DFT results

Within DFT-LDA, a neutral Br interstitial in BaClBr (P4/nmm) (24-atom cell) (remark: doubtful) is found to have a total spin moment per cell of 0.333 Bohr magnetons and a maximum site-projected spin moment of 0.128 Bohr magnetons.

Within DFT (PBEsol), the point defect Mg(Cd) in Li2CdPb (Fm-3m) (1 in 8) is found to have a lattice parameter a of 6.731 angstrom, an average distance from the impurity site to the 8 nearest atoms of 2.972 angstrom and a change in average atomic volume of 0.273 %.

the InGaSb2 (11-20) surface (P3m1) (4.5 Å film) was studied in WC, where its conduction band minimum below the vacuum level equals 3.61 eV.

Within DFT (PBE), zinc-blende germanium carbide is found to have an atomic volume of 12.2 Å^3/atom.

An atomically thin sheet of BiSbSeTe2 (R3m) (2 layers) was studied in LDA (VWN), where its computed electronic band gap equals 0.38 eV.

HfTiSi4 (Amm2) was studied in r2SCAN meta-GGA, where its computed electronic band gap equals 0.00 eV.

Within DFT-LDA, wurtzite aluminum phosphide (P63mc) is found to have a computed electronic band gap of 1.88 eV. Experiment gives AlP (zincblende, F-43m) a band gap of 2.4 eV (indirect).

Cd3Ag2Hg10Te15 (P1) (far pair) was studied in AM05, where its computed HOMO-LUMO energy gap ΔE_HL equals 0.000 eV.